Calculated properties

[RPBE//rev-vdW-DF2] MoBr4(a) → MoBr3(a) + Br(a) on the Mo(110) surface with a preadsorbed oxygen density of 10.7 atoms/nm², slab cell with a surface area of 1.12 nm² (remark: the layer has a lower arrangement that the search missed; the layer rearranges into a higher form than its reference, and a lower one may exist): ETS relative to the gas-phase reactant = -0.42 eV